crystal	system	theory	remark	result
gaseous BiI	name: bismuth monoiodide	G0W0@ωB97X-D3(BJ)//ωB97X-D3(BJ)	not checked against measurements	EB of occupied level 7 (numbered from the HOMO, degenerate levels grouped) 18.6 eV; EB of occupied level 8 (numbered from the HOMO, degenerate levels grouped) 21.2 eV
gaseous OiPr	name: isopropoxyl radical	G0W0@ωB97X-D3(BJ)//ωB97X-D3(BJ)	not checked against measurements	EB of occupied level 7 (numbered from the HOMO, degenerate levels grouped) 14.1 eV; EB of occupied level 8 (numbered from the HOMO, degenerate levels grouped) 14.4 eV; EB of occupied level 9 (numbered from the HOMO, degenerate levels grouped) 15.0 eV; EB of occupied level 10 (numbered from the HOMO, degenerate levels grouped) 15.8 eV; EB of occupied level 11 (numbered from the HOMO, degenerate levels grouped) 16.5 eV; EB of occupied level 12 (numbered from the HOMO, degenerate levels grouped) 16.9 eV
gaseous Nb(NtBu)F3	name: (tert-butylimido)trifluoroniobium	G0W0@ωB97X-D3(BJ)//ωB97X-D3(BJ)	not checked against measurements	EB of occupied level 7 (numbered from the HOMO, degenerate levels grouped) 15.0 eV; EB of occupied level 8 (numbered from the HOMO, degenerate levels grouped) 15.5 eV; EB of occupied level 9 (numbered from the HOMO, degenerate levels grouped) 15.7 eV; EB of occupied level 10 (numbered from the HOMO, degenerate levels grouped) 15.7 eV; EB of occupied level 11 (numbered from the HOMO, degenerate levels grouped) 16.1 eV; EB of occupied level 12 (numbered from the HOMO, degenerate levels grouped) 16.2 eV
gaseous B(NH2)(NHtBu)2	name: aminobis(tert-butylamino)borane	G0W0@ωB97X-D3(BJ)//ωB97X-D3(BJ)	-	EB of occupied level 7 (numbered from the HOMO, degenerate levels grouped) 12.7 eV; EB of occupied level 8 (numbered from the HOMO, degenerate levels grouped) 13.0 eV; EB of occupied level 9 (numbered from the HOMO, degenerate levels grouped) 13.3 eV; EB of occupied level 10 (numbered from the HOMO, degenerate levels grouped) 13.8 eV; EB of occupied level 11 (numbered from the HOMO, degenerate levels grouped) 14.4 eV; EB of occupied level 12 (numbered from the HOMO, degenerate levels grouped) 14.9 eV
gaseous Mo(O2CH)	name: (formato)molybdenum	G0W0@ωB97X-D3(BJ)//ωB97X-D3(BJ)	not checked against measurements	EB of occupied level 7 (numbered from the HOMO, degenerate levels grouped) 11.8 eV; EB of occupied level 8 (numbered from the HOMO, degenerate levels grouped) 14.8 eV; EB of occupied level 9 (numbered from the HOMO, degenerate levels grouped) 15.6 eV; EB of occupied level 10 (numbered from the HOMO, degenerate levels grouped) 16.6 eV; EB of occupied level 11 (numbered from the HOMO, degenerate levels grouped) 19.8 eV; EB of occupied level 12 (numbered from the HOMO, degenerate levels grouped) 30.0 eV
gaseous SiMe3(OiPr)	name: isopropoxytrimethylsilane	G0W0@ωB97X-D3(BJ)//ωB97X-D3(BJ)	-	EB of occupied level 7 (numbered from the HOMO, degenerate levels grouped) 13.9 eV; EB of occupied level 8 (numbered from the HOMO, degenerate levels grouped) 14.4 eV; EB of occupied level 9 (numbered from the HOMO, degenerate levels grouped) 14.9 eV; EB of occupied level 10 (numbered from the HOMO, degenerate levels grouped) 15.0 eV; EB of occupied level 11 (numbered from the HOMO, degenerate levels grouped) 15.5 eV; EB of occupied level 12 (numbered from the HOMO, degenerate levels grouped) 17.4 eV
gaseous GaMe(dmae)	name: (2-dimethylaminoethoxo)(methyl)gallium	G0W0@ωB97X-D3(BJ)//ωB97X-D3(BJ)	not checked against measurements	EB of occupied level 7 (numbered from the HOMO, degenerate levels grouped) 10.4 eV; EB of occupied level 8 (numbered from the HOMO, degenerate levels grouped) 11.6 eV; EB of occupied level 9 (numbered from the HOMO, degenerate levels grouped) 12.0 eV; EB of occupied level 10 (numbered from the HOMO, degenerate levels grouped) 13.1 eV; EB of occupied level 11 (numbered from the HOMO, degenerate levels grouped) 13.4 eV; EB of occupied level 12 (numbered from the HOMO, degenerate levels grouped) 13.4 eV
gaseous SiHEt2	name: diethylhydridosilicon	G0W0@ωB97X-D3(BJ)//ωB97X-D3(BJ)	not checked against measurements	EB of occupied level 7 (numbered from the HOMO, degenerate levels grouped) 14.2 eV; EB of occupied level 8 (numbered from the HOMO, degenerate levels grouped) 14.6 eV; EB of occupied level 9 (numbered from the HOMO, degenerate levels grouped) 15.3 eV; EB of occupied level 10 (numbered from the HOMO, degenerate levels grouped) 15.7 eV; EB of occupied level 11 (numbered from the HOMO, degenerate levels grouped) 16.1 eV; EB of occupied level 12 (numbered from the HOMO, degenerate levels grouped) 16.5 eV